{"formula": "SrBe₃O₄", "sg": "P6̄2c", "xc": "r²SCAN", "lattice contribution to the thermal conductivity at 300 K, maximized over direction (Boltzmann equation, r2SCAN functional) [W/(m·K)]": 9.45}
{"formula": "ZnGaPS", "sg": "R3m", "xc": "r2SCAN+rVV10", "lattice contribution to the thermal conductivity at 300 K, maximized over direction (Boltzmann equation, r2SCAN functional) [W/(m·K)]": 35.47}
{"formula": "ordered Ga₀.₂₅Al₀.₇₅N", "sg": "Pm", "xc": "r²SCAN", "lattice contribution to the thermal conductivity at 300 K, maximized over direction (Boltzmann equation, r2SCAN functional) [W/(m·K)]": 174.71}
{"formula": "ZrSnO3", "sg": "R3m", "case": "temperature: 300", "xc": "r²SCAN", "lattice contribution to the thermal conductivity at 300 K, maximized over direction (Boltzmann equation, r2SCAN functional) [W/(m·K)]": 6.70, "average lattice thermal conductivity κL at 300 K without isotope scattering (Boltzmann transport equation, r2SCAN) [W/(m·K)]": 6.31, "τ_4ph⁻¹/τ_tot⁻¹ for heat-carrying modes (r2SCAN-BTE, T = 300 K) [%]": 5.0, "MFP below which phonons contribute 50% of κ_lat at 300 K (r²SCAN, BTE) [nm]": 60.9, "r2SCAN-BTE κl ∥ a at 300 K [W/(m·K)]": 6.70, "lattice thermal conductivity along the b axis at 300 K (BTE, r2SCAN) [W/(m·K)]": 6.70}
{"formula": "6H-silicon carbide", "xc": "r²SCAN", "lattice contribution to the thermal conductivity at 300 K, maximized over direction (Boltzmann equation, r2SCAN functional) [W/(m·K)]": 420.59}
{"formula": "LuTiTaO₆", "sg": "P2₁/c", "xc": "r²SCAN", "lattice contribution to the thermal conductivity at 300 K, maximized over direction (Boltzmann equation, r2SCAN functional) [W/(m·K)]": 4.28}
{"formula": "Ca6HfO8", "sg": "Fm-3m", "xc": "r²SCAN", "lattice contribution to the thermal conductivity at 300 K, maximized over direction (Boltzmann equation, r2SCAN functional) [W/(m·K)]": 7.53}
{"formula": "chalcopyrite copper aluminum sulfide", "xc": "r2SCAN+rVV10", "lattice contribution to the thermal conductivity at 300 K, maximized over direction (Boltzmann equation, r2SCAN functional) [W/(m·K)]": 7.71}
{"formula": "2H-LiNbS₂", "xc": "r²SCAN", "lattice contribution to the thermal conductivity at 300 K, maximized over direction (Boltzmann equation, r2SCAN functional) [W/(m·K)]": 19.27}
{"formula": "Y₄AuTe₃", "sg": "Pm3̄m", "case": "temperature: 300", "xc": "r2SCAN+rVV10", "remark": "without scattering by electrons; metallic, and in good metals electrons carry most of the heat; the lattice part leaves out scattering by electrons, so may be too high", "lattice contribution to the thermal conductivity at 300 K, maximized over direction (Boltzmann equation, r2SCAN functional) [W/(m·K)]": 10.25, "average lattice thermal conductivity κL at 300 K without isotope scattering (Boltzmann transport equation, r2SCAN) [W/(m·K)]": 10.35, "r2SCAN-BTE κl ∥ a at 300 K [W/(m·K)]": 10.25, "lattice thermal conductivity along the b axis at 300 K (BTE, r2SCAN) [W/(m·K)]": 10.25, "lattice thermal conductivity along the c axis at 300 K (BTE, r2SCAN) [W/(m·K)]": 10.25}
{"formula": "Cd₃Se₂S", "sg": "Cc", "xc": "r²SCAN", "lattice contribution to the thermal conductivity at 300 K, maximized over direction (Boltzmann equation, r2SCAN functional) [W/(m·K)]": 7.15, "increase in κL from natural abundance to isotopically pure at 300 K in r2SCAN [%]": 1.6}
{"formula": "ordered In₀.₅Al₀.₅Sb", "sg": "P4̄m2", "xc": "r2SCAN+rVV10", "lattice contribution to the thermal conductivity at 300 K, maximized over direction (Boltzmann equation, r2SCAN functional) [W/(m·K)]": 17.39}
{"formula": "MgBe2Te3", "sg": "Cc", "xc": "r2SCAN+rVV10", "lattice contribution to the thermal conductivity at 300 K, maximized over direction (Boltzmann equation, r2SCAN functional) [W/(m·K)]": 15.99}
{"formula": "K₂PdC₂", "sg": "P3̄m1", "xc": "r²SCAN", "lattice contribution to the thermal conductivity at 300 K, maximized over direction (Boltzmann equation, r2SCAN functional) [W/(m·K)]": 15.52}
{"formula": "CuIn₃P₂Te₂", "sg": "P4̄m2", "xc": "r²SCAN", "lattice contribution to the thermal conductivity at 300 K, maximized over direction (Boltzmann equation, r2SCAN functional) [W/(m·K)]": 12.71}
{"formula": "BaRh₂Si₉", "sg": "C2/c", "xc": "r²SCAN", "lattice contribution to the thermal conductivity at 300 K, maximized over direction (Boltzmann equation, r2SCAN functional) [W/(m·K)]": 7.19}